First-principles data

crystal, space group, case, theory, remark, result
H2 Mn1 O5 Se1, C2/c, "manganese-site iron, substitution level 1/4", hybrid DFT (HSE06), not the ground state, computed largest energy gap near the Fermi level 3.027 eV; computed HOMO-LUMO energy gap ΔE_HL 3.027 eV; total magnetic moment per cell 19 μ_B; maximum site-projected spin moment 4.425 μ_B
mercury zinc telluride Hg3Zn2Te5, F222, "zinc-site cadmium, substitution level 1/6", HSEsol, -, computed largest energy gap near the Fermi level 0.660 eV; computed HOMO-LUMO energy gap ΔE_HL 0.660 eV